Computed values

Crystal  Symmetry  Theory  Density of electronic states at ε_F [per eV per atom]
Tm3Fe4Ge4  Immm  r2SCAN meta-GGA  0.55
BaSrMg2  P4/mmm  r2SCAN meta-GGA  0.88
TiVC  I-42d  r2SCAN meta-GGA  0.44
Zr4ZnGa  P4/mcc  r2SCAN meta-GGA  0.99
Ti2TaPd9  P4/mmm  r2SCAN meta-GGA  0.64
Sc3CuGa2  P-3m1  r2SCAN meta-GGA  0.56
Ag6Cu6Sb4SeS12  I-43m  r2SCAN meta-GGA  0.49
Ba4PdZn3  Pmm2  r2SCAN meta-GGA  0.84